When hexagonal YIr$_{3}$Al$_{2}$ [P6/mmm] is calculated with PBEsol, the elastic stiffness constant C$_{33}$ is 331.0 GPa, the elastic stiffness constant C$_{44}$ is 90.24 GPa, the Hill-averaged Poisson ratio is 0.277, the polycrystalline longitudinal elastic wave velocity v$_{l}$ is 5.204 km s⁻¹, the transverse wave speed c$_{T}$ in a polycrystalline solid is 2.888 km s⁻¹ and the Debye temperature Θ$_{D}$ from the average sound velocity is 374.9 K.
We ran PBEsol on Ti4InSiC2 [P-6m2] and found that its elastic stiffness constant C$_{33}$ is 295.8 GPa, its elastic stiffness constant C$_{44}$ is 117.6 GPa, its Hill-averaged Poisson ratio is 0.205, its polycrystalline longitudinal elastic wave velocity v$_{l}$ is 7.519 km s⁻¹, its transverse wave speed c$_{T}$ in a polycrystalline solid is 4.582 km s⁻¹ and its Debye temperature Θ$_{D}$ from the average sound velocity is 631.0 K.
We ran PBEsol on rhombohedral Y$_{3}$Sc$_{2}$ [R-3m] and found that its elastic stiffness constant C$_{33}$ is 90.86 GPa, its elastic stiffness constant C$_{44}$ is 23.95 GPa, its Hill-averaged Poisson ratio is 0.262, its polycrystalline longitudinal elastic wave velocity v$_{l}$ is 4.314 km s⁻¹, its transverse wave speed c$_{T}$ in a polycrystalline solid is 2.451 km s⁻¹ and its Debye temperature Θ$_{D}$ from the average sound velocity is 267.9 K.
We ran PBEsol on TiHf2NbC4 [R3m] and found that its elastic stiffness constant C$_{33}$ is 508.8 GPa, its elastic stiffness constant C$_{44}$ is 215.1 GPa, its Hill-averaged Poisson ratio is 0.200, its polycrystalline longitudinal elastic wave velocity v$_{l}$ is 7.333 km s⁻¹, its transverse wave speed c$_{T}$ in a polycrystalline solid is 4.489 km s⁻¹ and its Debye temperature Θ$_{D}$ from the average sound velocity is 656.8 K.